DFT results

Task: estimate the r²SCAN result for ZnRuFeV (F-43m).
Answer: states at the Fermi level per eV per atom of its element (V 3d) 0.46, states at the Fermi level per eV per atom of its element (Fe 3d) 1.76, states at the Fermi level per eV per atom of its element (Ru 4d) 0.68 and states at the Fermi level per eV per atom of its element (Zn 3d) 0.031

Q: What does r²SCAN give for Au6Mg12Ba (R-3m)?
A: The unscreened plasma energy of free electrons is 4.16 eV, the lowest plasmon is 9.13 eV, the plasmonic quality −ε1/ε2 at 633 nm is 0.93, the sunlight absorbed by an opaque piece is 24 %, the daylight through a 10 nm film is 26 % and the width of hyperbolic range is 0.00 eV.